Computed values

In2 Te5 (#1), C_{In} (site 2 of 2), 1 of 8 replaced
functional: HSE06+D3(BJ)
remark: doubtful: it includes the strain energy of another functional's geometry
ΔE_sub: 5.30 eV

Ga2 Mg2 S2 Se3 (#164), 2D form, 2-layer-thick film
functional: PET-OMat-S+D3(BJ) (machine-learned potential)
cleaving energy: 0.29 J m⁻²